Calculated properties

| formula | symmetry | system | method | remark | result |
|---|---|---|---|---|---|
| PhSH adsorbed on bare θ-TaN(0001), ending in Ta | - | coverage 1.12 per nm², intact | vdW-DF2 | the surface is metastable, as it has a lower form; at best metastable, as a reacted form is lower in r2SCAN+rVV10 | d_min(C_ads-Ta_surf) 2.27 Å |
| amorphous SiC:H with a hydrogen content of 42 at.% (simulation cell Si40C44H60) | - | one triplet O2 molecule, energetically preferred site in one glass model, centered 2.24 Å from the nearest atom of the unperturbed network, closest approach O–H at 2.32 Å | PBE0-D3(BJ) on r2SCAN+rVV10 geometries | not checked against measurements; the glass is a bond-switching model; the search can miss sites where the gas takes an electron or reacts | solution energy (relative to the free gas, negative if bound) 0.02 eV |
| CuAl2 | I4/mcm | C trapped at a vacancy of Al, C next to 4 Al, including the vacancy's formation, C taken from diamond, removed Al referred to the pure element | r2SCAN | not checked against measurements | solution energy E_sol excluding zero-point energy 2.22 eV |
| otherwise H-saturated Si(001)(2×1) containing SB steps without rebonding | - | reaction SiH2Cl* + H* → SiH2* + HCl(g) (elimination from an adsorbed fragment; the group's Cl leaves with the other site's H) at two neighbouring atoms of a step's edge (Si-SiH2Cl and Si-H), surface supercell of 4.73 nm² | RPBE//r2SCAN+rVV10 | not checked against measurements; the path's product lies well above the lowest | overall reaction energy, products separated 2.68 eV; reaction energy, final state = products on the surface before desorption 2.51 eV; desorption energy of the gaseous product 0.16 eV |
| cubic carbon (C) | Fd-3m | Mo at a substitutional site (MoC), spin state with total moment 2 μB for defect charge 0 and 1 μB for defect charge -1 | HISS | such values missed their lab check | spectral width of the emission at T = 0 K (e⁻ capture, initial q = 0) 0.11 eV; emission linewidth at 0 K for hole capture by the -1 charge state 0.11 eV |
| the aqueous equilibrium [Cu(H2O)4]⁺ + NCS⁻ ⇌ [Cu(NCS)(H2O)3] + H2O | - | ligand, in any protonation state: thiocyanate | r2SCAN-D4/SMD//B3LYP-D4 with no outer waters | the same calculation in ωB97M-V/SMD missed its lab check; the method's mean absolute error on like measurements is 8.8 log units | decadic logarithm of the complexation constant at 25 °C 12.3 |
| pristine W(110) | - | ordered monolayer of the amine C12H27N (R-NH2 → RNH2*, R = dodecyl), 4.04 molecules/nm², 2 per cell | optB88-vdW on rev-vdW-DF2 geometries | not checked against measurements | ΔE_rxn per molecule (vs uncoated surface + gas, negative if favourable) -2.48 eV |
| L12 LuPd3 | - | r2SCAN-optimized geometry | HSE06 | - | Sharvin conductance per unit area through the (001) plane 0.440 ×10¹⁵ S/m²; Sharvin conductance per unit area through the (110) plane 0.470 ×10¹⁵ S/m²; Sharvin conductance per unit area through the (111) plane 0.499 ×10¹⁵ S/m² |
| Ti at the Σ11 (113)[1-10] symmetric tilt grain boundary in fcc Cu | - | substituting for Cu, 3.14 solute atoms per nm² | PBEsol + Landauer transport | the same calculation in r2SCAN missed its lab check on pure metals' clean boundaries; may not be converged | impurity-induced excess boundary resistance (resistance × area) 0.611 fΩ m²; specific resistance 0.676 fΩ m²; 1 − T̄ (T̄ = mean electron transmission probability) 43.4 %; ballistic Landauer conductance per unit area 0.6423 ×10¹⁵ S/m² |
| gas-phase fragmentation of the rearranged CHF2O⁺ cation to F⁺ and neutral HCOF | - | parent molecule: difluoromethoxy radical | ωB97M-V//ωB97X-D3(BJ) | not checked against measurements | energy change on dissociation at 0 K 11.28 eV |
| gaseous Zr(OMe)4(NH3) | - | name: amminetetramethoxozirconium | ωB97M-V//ωB97X-D3(BJ) | - | O 2p weight in the hole orbital created by vertical ionization 79 %; H 1s weight in the hole orbital created by vertical ionization 14 %; C 2p weight in the hole orbital created by vertical ionization 5 %; rms radius of the orbital vacated by ionization without geometry relaxation 2.3 Å |
| amorphous In-Ga-Zn oxide (In:Ga:Zn = 5:1:3) | - | O atom (bonded to 2 In and 2 Zn; to 3 In and 1 Zn without the defect; 3.35 Å from the defect) at an O vacancy holding one H (charge +1; as H on metal; the missing O was bonded to 3 In and 1 Zn; nearest metals Zn at 1.6 Å, In at 2.1 Å, In at 2.6 Å, Zn at 3.0 Å and In at 3.0 Å) | r2SCAN | such values missed their lab check; a learned potential made the glass | ¹⁷O quadrupole coupling C_Q (eQV_zz/h) 4.72 MHz; asymmetry parameter of the nuclear quadrupole interaction 0.48 |